m-HfO2 (111) slab in vacuum (P21/c, 3 cation layers), F substituted for O at 2 F per O, 4 O replaced per 49 Å² on each face by r2SCAN+rVV10 (remark: not checked against measurements) => specific surface energy (mean of both faces, relative to the crystal and free HF and H2O at 0 K) -0.73 J/m2, E − E_ref (ref.: bulk monoclinic P21/c with isolated HF and H2O at 0 K) -369.7 meV per cation, ΔE_rxn per O exchanged for 2 F (clean-slab reference, HF consumed, H2O formed, negative if favored) -1.847 eV, abs(E_vac(top face) − E_vac(bottom face)) 0.00 eV, ΔIP vs. bare film (bulk VBM reference, mean of both surfaces) 2.38 eV